Crystal  Case  Theory  Remark  E_ads before reaction (negative = bound) [eV]  E(separated products) − E(separated reactants) [eV]  Energy of the separated products relative to the separated reactants, at the best site found [eV]  Reaction energy from separated reactants to adsorbed products, before desorption [eV]  Desorption energy of the volatile product [eV]
OH-terminated α-cristobalite SiO2(101), 4.9 single SiOH/nm²  reaction Hf-O-H* + SiH3(NiPr2) → Hf-O-SiH3* + HNiPr2 (next cycle's ligand exchange; following O-H* + HfCl4 → O-HfCl3* + HCl and then O-HfCl3* + H2O → O-HfCl2(OH)* + HCl and then O-HfCl2(OH)* + H2O → O-HfCl(OH)2* + HCl and then O-HfCl(OH)2* + H2O → O-Hf(OH)3* + HCl; the grafted Hf is bonded to one O and one OH of the surface), 1.63 nm² cell  RPBE//r2SCAN+rVV10  not checked against measurements  0.28  -0.79  -0.93  -0.30  -0.50